Calculated properties

Compound, Case, Theory, Result
adsorbed SiH2Cl on iPr-dad-precovered (0.6 nm⁻²) Co/Si-terminated CoSi(100), "1.56 nm² cell, iPr-dad: 1,4-diisopropyl-1,4-diazabutadiene", rev-vdW-DF2, shortest Si–Co bond length between adsorbate and surface 2.25 Å; nearest-neighbor distance from adsorbate Si to surface Si 2.69 Å; shortest H–Co bond length between adsorbate and surface 1.56 Å; shortest Cl–Co bond length between adsorbate and surface 2.49 Å; longest Si–H bond in the adsorbed species 1.84 Å; Si–Cl bond distance in the adsorbate 2.25 Å
SiHCl2 adsorbed on Si-terminated CoSi2(111) precovered with 1.3 iPr-amd per nm², "1.49 nm² cell, iPr-amd: N,N'-diisopropylacetamidinate", rev-vdW-DF2, shortest Si–Co bond length between adsorbate and surface 2.25 Å; nearest-neighbor distance from adsorbate Si to surface Si 2.88 Å; Cl–Si bond distance in the adsorbate 2.15 Å; Si–H bond distance in the adsorbate 1.49 Å